Computed values

## SiO2 in P6222, +3% biaxial strain in the (10-10) plane
Vashishta (force field) results
lowest ω_opt(Γ) (< 0 if imaginary): -82.63 cm-1